According to r2SCAN, B substituting on the Si site at the (211) twin interface in C11b-type WSi2 (solute swapped for a Si atom 3.4 Å from the plane of the boundary, one per 0.85 nm² of boundary area) (remark: not checked against measurements) has an E_seg relative to a substitutional site in bulk WSi2 (negative if bound) of -0.12 eV.